Simulation summary

Within PBEsol, Ti at the coincidence interface of Cu(111) with Ti(0001) (0.66 nm² of interface per solute atom, supercell with 4:3 surface cells, rotation angle 30°, in-plane strains in Ti of -0.6% and -0.6%) (remark: the same calculation in r2SCAN missed its lab check; an idealized interface, with no sites tried inside the Ti; the conductor would break within itself first) is found to have a Δ(2γ_int) per solute atom in the Rice-Wang model, solute on the Cu fracture surface (negative = embrittling) of 0.05 eV.

HfF₂(OH)₂(g) dissociating to HfF₂(OH)(g) and OH(g) was studied in CCSD(T)//ωB97X-D3(BJ) (remark: not checked against measurements), where its bond dissociation energy at 0 K equals 5.77 eV.

An O atom (bonded to 1 Ga and 2 Zn; 3.28 Å from the defect) at interstitial H (charge +1; as a hydroxyl; nearest metals Zn at 2.4 Å, In at 2.4 Å, Zn at 2.5 Å, Zn at 2.7 Å and Zn at 2.7 Å) in non-crystalline In–Ga–Zn oxide with [In]:[Ga]:[Zn] = 1:3:2 was studied in LAK on r²SCAN geometries (remark: such values missed their lab check; a learned potential made the glass), where its nuclear quadrupole coupling constant C_Q of ¹⁷O equals 3.96 MHz.

the gas-phase dissociative electron attachment e⁻ + SiI(NMe2)3 → Si(NMe2)3 + I⁻ was studied in B2GP-PLYP-D3(BJ)//ωB97X-D3(BJ) (remark: not checked against measurements), where its minimum energy thermochemically required for the reaction at 0 K equals 0.69 eV.

Within PBEsol on r²SCAN+rVV10 geometries, Al-doped, O-deficient anatase TiO₂ (2 Al_Ti + 1 V_O in 8 f.u.) (lowest arrangement found, (001) film at 0% biaxial strain, space group P-1, the ideal anatase cell's axes a ≤ b) (remark: this method missed its lab check; the anatase cell is partly reconstructed) is found to have an optical dielectric constant along the a axis of 5.53, a high-frequency relative permittivity ε∞ in the b direction of 5.55 and an electronic (ion-clamped) permittivity along c of 5.57.

Within r2SCAN, an O atom (bonded to 3 In and 1 Zn; 3.67 Å from the defect) at interstitial H (charge +1; as a hydroxyl; nearest metals Ga at 2.4 Å, In at 2.7 Å, Ga at 2.8 Å, In at 2.8 Å and In at 2.8 Å) in non-crystalline In–Ga–Zn oxide with [In]:[Ga]:[Zn] = 4:2:3 (remark: not checked against measurements; a learned potential made the glass; without the cell's charged background, about 0.2 eV higher per unit of positive charge; with the core hole its sign may differ) is found to have an initial-state O 1s core-level binding energy shift relative to the O average in the defect-free film of -0.01 eV and an initial-state ΔBE(O 1s) vs. the same atom without the defect of 0.05 eV.

Within ωB97M-V//ωB97X-D3(BJ), the gas-phase dissociative electron attachment e⁻ + SiMe2F(NHSiMe3) → SiMeF(NHSiMe3) + CH3⁻ (remark: not checked against measurements) is found to have a minimum energy thermochemically required for the reaction at 0 K of 4.10 eV.

Within r²SCAN+rVV10, the reaction Hf(NMe2)4 → C8H23HfN4* + H* (by C-H scission; Hf(NMe2)4 = tetrakis(dimethylamido)hafnium) at a full inhibitor layer of pyridine (bound by pyridine → C5H4N* + H*; 3.8 per nm²) on bare TiSi₂(001) in the C54 phase (1.57 nm² supercell) (remark: the slab has a lower form) is found to have a net Bader charge of the reacting Ti atom at the TS of 1.34 e, a net Bader charge of the reacting Si atom at the TS of -0.61 e, a net Bader charge of the reacting C atom at the TS of 0.57 e and a net Bader charge of the reacting H atom at the TS of -0.47 e.

Within r2SCAN, a Ga atom (bonded to 4 O; 3.72 Å from the defect) at interstitial H (charge -1; as H on metal; nearest metals In at 1.8 Å, Zn at 2.1 Å, In at 2.8 Å, Ga at 3.1 Å and Zn at 3.3 Å) in a-InGaZnO₄ obtained at a quenching rate of 270 K ps⁻¹ (remark: not checked against measurements; a learned potential made the glass; usually not the lowest form at this charge; includes a lasting rearrangement of the glass; without the cell's charged background, about 0.2 eV higher per unit of positive charge; with the core hole its sign may differ) is found to have an initial-state Ga 1s core-level binding energy shift relative to the Ga average in the defect-free film of 0.22 eV and an initial-state ΔBE(Ga 1s) vs. the same atom without the defect of 0.21 eV.

Within r²SCAN+rVV10, a tetragonal PbTiO₃(001) film (space group P4mm) between two short-circuited SrO-terminated SrRuO₃(001) electrodes (9 cation layers, TiO₂-terminated, cubic perovskite SrRuO₃ strained to match the film, abrupt interfaces, single domain) (remark: not checked against measurements) is found to have a minimum principal strain of the electrode matched to the film (tensile positive) of -1.0 % and a major principal strain imposed on the electrode to fit the film (positive in tension) of -1.0 %.

Within PBEsol, wurtzite GaN with B on 4.17% of the cation sites ((0001) film at -1% biaxial strain, one quasi-random Ga46B2N48 cell) (remark: the same calculation in r2SCAN+rVV10 missed its lab check) is found to have an ε∞ perpendicular to c of 5.74 and an electronic contribution-only relative permittivity ε∞,33, 3 ∥ c of 6.02.

Within r2SCAN, a W-on-Si substitution (WSi) in RhSi (rhodium silicide) (Pnma) (remark: not checked against measurements) is found to have a relative formation energy of W (most stable site = 0) under extreme Rh-rich conditions, at which a native defect forms at no energy cost of 0.00 eV, a relative formation energy of W (most stable site = 0) under extreme Si-rich conditions, at which a native defect forms at no energy cost of 3.82 eV and a ΔEf relative to the most stable W site (midpoint chemical potentials) of 0.72 eV.

A Ti-on-Ni substitution (TiNi) in NiSi (nickel monosilicide) (Pnma) (element-rich limits at μi = μi(pure element) or where a vacancy formation energy reaches zero, other compounds neglected) was studied in RPBE on r²SCAN geometries (remark: not checked against measurements), where its defect formation energy of dissolved Ti, Ni-rich chemical potentials, bulk Ti reference equals 1.19 eV and its defect formation energy of dissolved Ti, Si-rich chemical potentials, bulk Ti reference equals 0.26 eV.

Triethylaluminium adsorbed on a full inhibitor layer of (dimethylamino)trimethylsilane (bound by SiMe3(NMe2) + H* → SiC3H9* + C2H7N; 0.7 per nm²) on methylated a-SiO₂ slab modeling SiOCH, bearing 2.8 Si-CH₃ groups and 1.4 OH groups per nm² (1.45 nm² supercell) was studied in transition-state theory on optB88-vdW//r²SCAN+rVV10 (remark: not checked against measurements; one patch of a glass that a learned potential made; the slab may have a lower form; with estimated vibrations), where its Arrhenius activation energy for molecular desorption (250 °C) equals 0.88 eV, its log10 of the first-order rate constant for molecular desorption in s⁻¹ at 150 °C equals 9.0, its log10 of the first-order rate constant for molecular desorption in s⁻¹ at 250 °C equals 11.1 and its log10 of the first-order rate constant for molecular desorption in s⁻¹ at 350 °C equals 12.4.

MeOH adsorbed on Si(111), with one Cl on each top Si atom (molecular adsorbate, areal density 0.87 nm⁻²) was studied in r²SCAN+rVV10, where its total Bader charge summed over the adsorbate atoms, net of nuclear charge equals -0.01 e and its vacuum-level change caused by the adsorbate equals 0.27 eV.

Within HSE06 on r²SCAN+rVV10 geometries, polar orthorhombic (Pca21) Hf₀.₅Zr₀.₅O₂ with Y on 6.25% of the cation sites and compensating vacancies on 1.56% of the O sites ((111) thin film, in-plane biaxial strain +1%, one Hf₁₅Zr₁₅Y₂O₆₃ quasirandom supercell, homogeneous ferroelectric switching along the polar/spacer layer-exchange path) (remark: not checked against measurements) is found to have a ΔEsw (switching barrier) of 39.3 meV per formula unit.

gaseous AlMe(OH)2⁺ (doublet, cation of: dihydroxo(methyl)aluminium) was studied in ωB97X-D3(BJ), where its Hirshfeld charge q(Al) equals 0.91 e, its q_Hirshfeld(CH₃) equals 0.37 e, its sum of the O and H Hirshfeld charges in each hydroxo ligand equals -0.14 e, its Hirshfeld Nα − Nβ for the Al atom equals 0.18, its CH3 spin population (Hirshfeld) equals 0.76 and its ρ_spin per OH ligand (Hirshfeld) equals 0.03.

the gas-phase ion-pair formation e⁻ + 1-C6H12 → CH3CH2CHCH2CHCH2⁺ + H⁻ + e⁻ (parent molecule: 1-hexene) was studied in B2GP-PLYP-D3(BJ)//ωB97X-D3(BJ) (remark: not checked against measurements), where its minimum energy thermochemically required for the reaction at 0 K equals 10.27 eV.

AlH(CH₃)F* → Al(CH₃)F* + H* on Al/Ir-terminated IrAl(110) was studied in r²SCAN+rVV10//rev-vdW-DF2 (remark: the same calculation in rev-vdW-DF2 missed its lab check; no saddle was found on the path), where its peak energy of the proposed reaction pathway with respect to the gaseous reactant equals -3.37 eV.

AuCu3-type YSn3 (Pm-3m) was studied in r²SCAN + SOC (remark: not checked against measurements), where its SF, summed over both spins equals 31.9 Å⁻², its ⟨vF⟩ equals 10.3 ×10⁵ m/s and its DOS at EF equals 0.571 states/(eV atom).

Within DLPNO-CCSD(T)/CBS//B3LYP-D4 plus ωB97M-V/SMD solvation with no outer waters, the aqueous equilibrium [Cu(H2O)4]⁺ + CH3O3S⁻ ⇌ [Cu(CH3O3S)(H2O)3] + H2O (ligand, in any protonation state: methanesulfonate) (remark: the same calculation in ωB97M-V/SMD missed its lab check; the method's mean absolute error on like measurements is 9.5 log units) is found to have a base-10 logarithm of the binding constant K at 25 °C of 0.3.

Within r²SCAN+rVV10, CF₃COOH* on diamond(100)-2×1 with singly H-terminated dimer atoms (molecular adsorbate, areal density 0.99 nm⁻²) is found to have a deformation energy of the substrate of 0.00 eV, an E(adsorbate in adsorbed geometry) − E(relaxed free adsorbate) of 0.01 eV, an E_int between the deformed adsorbate and surface of -0.37 eV and a nonlocal dispersion component of E_ads of -0.26 eV.

Within HSE06 on r²SCAN+rVV10 geometries, P42/nmc Hf₀.₂₅Zr₀.₇₅O₂ containing 3.12% uncompensated V_O per O site (relaxed lattice parameters and positions (zero stress), one Zr₂₄Hf₈O₆₂ SQS, no configurational averaging) (remark: not checked against measurements) is found to have an offset of the highest occupied level from that of the polar Pca2_1 phase, aligned at the anions of 0.47 eV and a conduction band minimum relative to that of the polar Pca21 phase (aligned at the anions) of 0.20 eV.

H at an interstitial site (Hᵢ) in Cu₂O (cuprous oxide) (Pn3̄m) (charge state +1) was studied in r2SCAN (remark: such values missed their lab check, which had only other elements), where its mean initial-state Cu 2p binding energy shift of 2 atoms at 3.5 Å from the defect centre, relative to the pristine crystal equals 0.40 eV, its ΔEB(Cu 2p) w.r.t. perfect bulk (initial-state approx., 1 atom, 3.9 Å from defect center) equals 0.55 eV, its ΔEB(Cu 2p) w.r.t. perfect bulk (initial-state approx., 1 atom, 4.9 Å from defect center) equals 0.55 eV and its ΔEB(Cu 2p) w.r.t. perfect bulk (initial-state approx., 1 atom, 5.6 Å from defect center) equals 0.55 eV.